{"formula": "gas-phase reaction BH2(NMe2) → BH(NMe2) + H", "xc": "a collision-limit estimate on PBE0-D3(BJ)", "remark": "not checked against measurements", "upper-limit estimate of log10(k∞ / s⁻¹) at T = 200 °C": -29.9, "upper-limit estimate of log10(k∞ / s⁻¹) at T = 300 °C": -21.7, "upper-limit estimate of log10(k∞ / s⁻¹) at T = 400 °C": -15.9}